First-principles data

formula & symmetry & functional & atomic volume [Å³ per atom] \\
\hline
tetragonal Ta4Mn2Zn13 & P4mm & r²SCAN & 15.0 \\
orthorhombic CuMnS2 & Pna2_1 & GGA-PBE & 18.9 \\